First-principles data

Formula; Symmetry; Case; Method; Theoretical smallest direct gap [eV]
WSeTe; P63mc; -2.25% biaxial strain in the (0001) plane; HSE06; 1.775
BiO3Sb; #148; -; HSE06@PBE; 3.622